r²SCAN gives Zn$_{2}$Sc$_{2}$O$_{5}$ in R3m, No. 160 (temp. 600 K) a lattice thermal conductivity along the a axis within a single 100 nm grain of 4.9 W m⁻¹ K⁻¹, a phonon thermal conductivity in the b direction inside one 100 nm grain of 4.9 W m⁻¹ K⁻¹ and an intragranular κ$_{lat}$ along the c axis (grain size 100 nm) of 2.5 W m⁻¹ K⁻¹.
r²SCAN+rVV10 gives WO$_{2}$F$_{2}$ in Cmcm, No. 63 (temp. 600 K) a lattice thermal conductivity along the a axis within a single 100 nm grain of 4.6 W m⁻¹ K⁻¹, a phonon thermal conductivity in the b direction inside one 100 nm grain of 4.5 W m⁻¹ K⁻¹ and an intragranular κ$_{lat}$ along the c axis (grain size 100 nm) of 0.90 W m⁻¹ K⁻¹.
r²SCAN predicts that NaLa2OsO6 in P21/c (at 600 K) has a lattice thermal conductivity along the a axis within a single 100 nm grain of 1.5 W m⁻¹ K⁻¹, a phonon thermal conductivity in the b direction inside one 100 nm grain of 1.4 W m⁻¹ K⁻¹ and an intragranular κ$_{lat}$ along the c axis (grain size 100 nm) of 1.5 W m⁻¹ K⁻¹.
r²SCAN+rVV10 predicts that BaSrZnS$_{3}$ in Pnma, No. 62 (temp. 600 K) has a lattice thermal conductivity along the a axis within a single 100 nm grain of 1.0 W m⁻¹ K⁻¹, a phonon thermal conductivity in the b direction inside one 100 nm grain of 1.4 W m⁻¹ K⁻¹ and an intragranular κ$_{lat}$ along the c axis (grain size 100 nm) of 0.88 W m⁻¹ K⁻¹.